First-principles data

LaSe2Tl [R-3m] by r2SCAN => formation energy per atom -1.67 eV atom⁻¹
Pd2SbZn [Fm-3m] by r2SCAN => formation energy per atom -0.37 eV atom⁻¹
CaS2Sn [R-3m] by vdW-DF3-opt2 => formation energy per atom -1.36 eV atom⁻¹
GePoTi [P4/nmm] by r2SCAN+rVV10 => formation energy per atom -0.49 eV atom⁻¹